DFT results

- KCu₂NbSe₄ in Ama2, No. 40, Fe substitutional on Nb (Fe_Nb): r2SCAN+rVV10 with HSE06 band edges zero phonon line (electron capture at charge 0) 1.31 eV, relaxation energy (electron capture at charge 0) 0.23 eV, mean phonon energy (electron capture at charge 0) 21 meV, lower bound on the Huang Rhys factor (electron capture at charge 0) 11.0, classical barrier to nonradiative capture (electron capture at charge 0) 1.29 eV, emission peak if radiative (electron capture at charge 0) 1.09 eV
- monoclinic HfO2 in P21/c, Mg on Hf's site next to interstitial H: HSE06 (remark: the host may rearrange around Mg_Hf–H_i(+1)) net spin moment (charge +1) 0 μB
- tetragonal BaNi₂P₄, (110) facet, top layer a half layer of Ba, then 2 P: r2SCAN tensile surface stress averaged over directions -0.3 N/m
- ordered Mg₀.₅Zn₀.₅S in Pmc2₁, No. 26, Zn antisite on the S site (Zn_S), at (0, 0.17, 0.39), Wyckoff 2a: DD-RSH-CAM (remark: further charges may be stable) transition level above valence band (-1/-2) 4.63 eV, transition level below conduction band (-1/-2) 0.16 eV
- TiTeSe in C2/m, No. 12: r2SCAN+rVV10 exfoliation energy 21.9 meV/Å², exfoliation energy 85 meV/atom, layer states at Fermi level 0.30 per eV per atom, layer band overlap 0.45 eV, layer work function 5.13 eV
- calcium tetraborate in Pmn2₁, No. 31, (100) facet, top layer a half layer of CaO, then B: r2SCAN surface energy 1.43 J/m2
- zinc-blende InP in F-43m, O on P's site next to Sn on In's site: HSE06 metastable transition level above valence band (+2/+1) 0.57 eV, metastable transition level below conduction band (+2/+1) 0.78 eV, metastable transition level above valence band (+1/0) 0.42 eV, metastable transition level below conduction band (+1/0) 0.93 eV
- Ca₂HfO₄ in Pbam, No. 55, O monovacancy (V_O), 4g site at (0.23, 0.04, 0): DD-RSH-CAM (remark: further charges may be stable) transition level above valence band (+2/+1) 4.19 eV, transition level below conduction band (+2/+1) 2.81 eV, transition level above valence band (+1/0) 5.08 eV, transition level below conduction band (+1/0) 1.91 eV
- Sr₃MnN₄ in P1, No. 1, (001) facet, top layer a half layer of Sr, then Sr and Sr and, on the other side, top layer a half layer of Sr, then SrN: r2SCAN mean surface energy 0.87 J/m², mean tensile surface stress averaged over directions 0.6 N/m
- MgAl2S4 in Pnma, Li on Mg's site, in the growth that favours it most: r2SCAN with HSE06 band edges formation energy with Fermi level at valence band top (charge +1) 1.11 eV, formation energy with Fermi level at valence band top (charge 0) 1.32 eV, formation energy with Fermi level at valence band top (charge -1) 2.21 eV
- LiCa2C3H in P4/mbm, P on C's site, site 4g at 0.36 0.86 0, in the growth that favours it most: r2SCAN with HSE06 band edges formation energy with Fermi level in mid gap 2.16 eV
- rhombohedral samarium oxide fluoride, C substitutional on O (C_O), growth conditions giving the lowest defect formation energy: r2SCAN with HSE06 band edges (remark: further charges may be stable) formation energy with Fermi level at valence band top (charge -2) 11.24 eV
- Al2O3 in R-3c, S migration by the interstitial mechanism, corundum, charge -2: HSE06 migration barrier (in all three dimensions) 2.34 eV
- B-type dysprosium(III) oxide, H interstitial (Hᵢ): r2SCAN with HSE06 band edges (remark: 4f levels left out) transition level above valence band (+1/-1) 3.35 eV, transition level below conduction band (+1/-1) 2.21 eV
- monoclinic zirconium oxide, Sr–Sr defect pair (Sr_Zr–Sr_Zr): HSE06 binding energy (positive if they attract) (Fermi level at mid-gap) -0.54 eV, binding energy (positive if they attract) (Fermi level at the conduction band's bottom) -0.54 eV
- β-trisilicon tetranitride, Si–P defect pair (Si_N–P_Si): r2SCAN (remark: some electrons of P_Si–Si_N(-4) may be the host's own; P_Si–Si_N(-4) may not be converged; P_Si–Si_N can rearrange into a lower defect; the host may rearrange around P_Si–Si_N(-4); some electrons of P_Si(-3) may be the host's own) binding energy (positive if they attract) (P_Si(-3) + Si_N(-1) → P_Si–Si_N(-4)) 2.72 eV